Calculated properties

Formula	System	Theory	Remark	Result
gaseous InBr3	name: indium tribromide	binary-encounter-Bethe (BEB) theory on G0W0 levels//ωB97X-D3(BJ)	not checked against measurements	12 eV total electron ionisation (EI) cross-section 0.633 Å²; 15 eV total electron ionisation (EI) cross-section 3.51 Å²; 20 eV total electron ionisation (EI) cross-section 7.69 Å²; 30 eV total electron ionisation (EI) cross-section 12.5 Å²; 50 eV total electron ionisation (EI) cross-section 15.9 Å²; 70 eV total electron ionisation (EI) cross-section 16.2 Å²
gaseous NbCl5(thf)	name: pentachloro(tetrahydrofuran)niobium	binary-encounter-Bethe (BEB) theory on Hartree-Fock orbitals with an ωB97M-V threshold	not checked against measurements	12 eV total electron ionisation (EI) cross-section 0.211 Å²; 15 eV total electron ionisation (EI) cross-section 2.69 Å²; 20 eV total electron ionisation (EI) cross-section 9.38 Å²; 30 eV total electron ionisation (EI) cross-section 19.0 Å²; 50 eV total electron ionisation (EI) cross-section 27.3 Å²; 70 eV total electron ionisation (EI) cross-section 29.2 Å²
gaseous GeH3Me	name: methylgermane	binary-encounter-Bethe (BEB) theory on G0W0 levels//ωB97X-D3(BJ)	not checked against measurements	12 eV total electron ionisation (EI) cross-section 0.0573 Å²; 15 eV total electron ionisation (EI) cross-section 1.14 Å²; 20 eV total electron ionisation (EI) cross-section 3.24 Å²; 30 eV total electron ionisation (EI) cross-section 6.02 Å²; 50 eV total electron ionisation (EI) cross-section 7.85 Å²; 70 eV total electron ionisation (EI) cross-section 8.01 Å²
gaseous Ge(CH2SiMe3)Cl3	name: trichloro(trimethylsilylmethyl)germane	binary-encounter-Bethe (BEB) theory on G0W0 levels//ωB97X-D3(BJ)	not checked against measurements	12 eV total electron ionisation (EI) cross-section 0.371 Å²; 15 eV total electron ionisation (EI) cross-section 3.58 Å²; 20 eV total electron ionisation (EI) cross-section 10.8 Å²; 30 eV total electron ionisation (EI) cross-section 20.5 Å²; 50 eV total electron ionisation (EI) cross-section 27.8 Å²; 70 eV total electron ionisation (EI) cross-section 28.9 Å²
gaseous BCl2(NHtBu)	name: (tert-butylamino)dichloroborane	binary-encounter-Bethe (BEB) theory on G0W0 levels//ωB97X-D3(BJ)	not checked against measurements	12 eV total electron ionisation (EI) cross-section 0.336 Å²; 15 eV total electron ionisation (EI) cross-section 2.46 Å²; 20 eV total electron ionisation (EI) cross-section 7.56 Å²; 30 eV total electron ionisation (EI) cross-section 14.9 Å²; 50 eV total electron ionisation (EI) cross-section 21.0 Å²; 70 eV total electron ionisation (EI) cross-section 22.1 Å²
gaseous SbCl2(SH)	name: dichloro(sulfanyl)antimony	binary-encounter-Bethe (BEB) theory on Hartree-Fock orbitals with an ωB97M-V threshold	not checked against measurements	12 eV total electron ionisation (EI) cross-section 0.570 Å²
gaseous ClCO	name: chloroformyl radical	binary-encounter-Bethe (BEB) theory on G0W0 levels//ωB97X-D3(BJ)	not checked against measurements	12 eV total electron ionisation (EI) cross-section 0.0878 Å²; 15 eV total electron ionisation (EI) cross-section 0.542 Å²; 20 eV total electron ionisation (EI) cross-section 1.74 Å²; 30 eV total electron ionisation (EI) cross-section 3.77 Å²; 50 eV total electron ionisation (EI) cross-section 5.63 Å²; 70 eV total electron ionisation (EI) cross-section 6.15 Å²
gaseous InBr3(C2H4)	name: tribromo(ethylene)indium	binary-encounter-Bethe (BEB) theory on G0W0 levels//ωB97X-D3(BJ)	not checked against measurements	12 eV total electron ionisation (EI) cross-section 1.19 Å²; 15 eV total electron ionisation (EI) cross-section 4.71 Å²; 20 eV total electron ionisation (EI) cross-section 9.97 Å²; 30 eV total electron ionisation (EI) cross-section 16.6 Å²; 50 eV total electron ionisation (EI) cross-section 21.4 Å²; 70 eV total electron ionisation (EI) cross-section 21.9 Å²
gaseous Co(SiH3)(CO)4	name: tetracarbonyl(silyl)cobalt	binary-encounter-Bethe (BEB) theory on Hartree-Fock orbitals with an ωB97M-V threshold	not checked against measurements; its ionization threshold is unsure	12 eV total electron ionisation (EI) cross-section 0.741 Å²; 15 eV total electron ionisation (EI) cross-section 1.77 Å²
gaseous Ge(GeH3)Cl3	name: trichloro(germyl)germane	binary-encounter-Bethe (BEB) theory on G0W0 levels//ωB97X-D3(BJ)	not checked against measurements	12 eV total electron ionisation (EI) cross-section 0.218 Å²; 15 eV total electron ionisation (EI) cross-section 2.63 Å²; 20 eV total electron ionisation (EI) cross-section 7.28 Å²; 30 eV total electron ionisation (EI) cross-section 13.3 Å²; 50 eV total electron ionisation (EI) cross-section 17.6 Å²; 70 eV total electron ionisation (EI) cross-section 18.0 Å²
gaseous WO2Br2	name: dibromodioxotungsten	binary-encounter-Bethe (BEB) theory on G0W0 levels//ωB97X-D3(BJ)	not checked against measurements	12 eV total electron ionisation (EI) cross-section 0.115 Å²; 15 eV total electron ionisation (EI) cross-section 1.79 Å²; 20 eV total electron ionisation (EI) cross-section 5.38 Å²; 30 eV total electron ionisation (EI) cross-section 10.0 Å²; 50 eV total electron ionisation (EI) cross-section 13.9 Å²; 70 eV total electron ionisation (EI) cross-section 14.7 Å²
gaseous GeH3(OH)	name: hydroxygermane	binary-encounter-Bethe (BEB) theory on G0W0 levels//ωB97X-D3(BJ)	not checked against measurements	12 eV total electron ionisation (EI) cross-section 0.0490 Å²; 15 eV total electron ionisation (EI) cross-section 0.730 Å²; 20 eV total electron ionisation (EI) cross-section 2.20 Å²; 30 eV total electron ionisation (EI) cross-section 4.37 Å²; 50 eV total electron ionisation (EI) cross-section 6.08 Å²; 70 eV total electron ionisation (EI) cross-section 6.44 Å²
gaseous PdF2	name: palladium difluoride	binary-encounter-Bethe (BEB) theory on G0W0 levels//ωB97X-D3(BJ)	not checked against measurements; a ground state's spin is unsure	12 eV total electron ionisation (EI) cross-section 0.00827 Å²; 15 eV total electron ionisation (EI) cross-section 0.445 Å²; 20 eV total electron ionisation (EI) cross-section 1.96 Å²; 30 eV total electron ionisation (EI) cross-section 4.29 Å²; 50 eV total electron ionisation (EI) cross-section 6.55 Å²; 70 eV total electron ionisation (EI) cross-section 7.42 Å²
gaseous ZnMeBr	name: bromo(methyl)zinc	binary-encounter-Bethe (BEB) theory on G0W0 levels//ωB97X-D3(BJ)	not checked against measurements	12 eV total electron ionisation (EI) cross-section 0.557 Å²; 15 eV total electron ionisation (EI) cross-section 1.99 Å²; 20 eV total electron ionisation (EI) cross-section 4.38 Å²; 30 eV total electron ionisation (EI) cross-section 7.58 Å²; 50 eV total electron ionisation (EI) cross-section 10.0 Å²; 70 eV total electron ionisation (EI) cross-section 10.4 Å²
gaseous SiHMe2Cl	name: chlorodimethylsilane	binary-encounter-Bethe (BEB) theory on G0W0 levels//ωB97X-D3(BJ)	not checked against measurements	12 eV total electron ionisation (EI) cross-section 0.180 Å²; 15 eV total electron ionisation (EI) cross-section 1.54 Å²; 20 eV total electron ionisation (EI) cross-section 4.88 Å²; 30 eV total electron ionisation (EI) cross-section 9.44 Å²; 50 eV total electron ionisation (EI) cross-section 12.8 Å²; 70 eV total electron ionisation (EI) cross-section 13.3 Å²
gaseous HfCl3(OtBu)	name: (tert-butoxo)trichlorohafnium	binary-encounter-Bethe (BEB) theory on Hartree-Fock orbitals with an ωB97M-V threshold	not checked against measurements	12 eV total electron ionisation (EI) cross-section 0.229 Å²; 15 eV total electron ionisation (EI) cross-section 2.01 Å²